Calculated properties

AlB2-type TiB<sub>2</sub> (P6/mmm) by r²SCAN => net moment 0.00 μB/atom
LiMnTe<sub>2</sub> (Pc) by r²SCAN => computed band gap 0.00 eV